Computed values

Y3InO6 (Cmc21) / r²SCAN / formation energy per atom -3.31 eV per atom
CuCdAlTe3 (C2221) / r²SCAN / D_calc 5.44 g/cm^3 / E_hull (compound itself excluded from the hull) 14 meV/atom / crystal binding energy relative to isolated atoms 3.02 eV per atom
Ba2TeCl2 (P-3m1) / r²SCAN / net magnetic moment μ 0.00 Bohr magnetons per atom
cubic BaSnO3 (Pm-3m) / r²SCAN / formation energy per atom -2.46 eV per atom
Y2AuTe (Cmcm) / r²SCAN / V/N 26.8 Å3/atom
Sc4GeTe4 (C2/m) / r2SCAN+rVV10 / theoretical band gap 0.00 eV
Y2Sc3Rh2 (C2/m) / a calculation of the electrons' pair interaction (RPA screening on LDA's bands, with Morel-Anderson retardation) / Coulomb pseudopotential μ* for a phonon energy of 25 meV 0.16
Cs2SnAs2 (Ibam) / r2SCANh (remark: without LO-TO splitting) / ω_max(Γ) 232 1/cm
columbite MgNb2O6 / HSE06 / largest principal value of the lattice thermal conductivity tensor at 300 K (HSE06, phonon BTE) 7.70 W/(m K)
Sm4RhTl (F-43m) / r²SCAN / D_calc 9.00 g/cm^3 / E_hull (compound itself excluded from the hull) -7 meV/atom / DOS(E_F) 0.71 per eV per atom
La2CoGaO6 (R-3) / r2SCANh / V/N 11.2 Å3/atom
Cu2S (P43212) / r²SCAN / D_calc 6.05 g/cm^3 / E_hull (compound itself excluded from the hull) 25 meV/atom / crystal binding energy relative to isolated atoms 3.78 eV per atom [experiment: density = 5.93 g/cm³ (tetragonal, quenched high-pressure form, specific gravity); Cu2S (phase not stated): cohesive energy = 3.55 eV per atom (heats of formation)]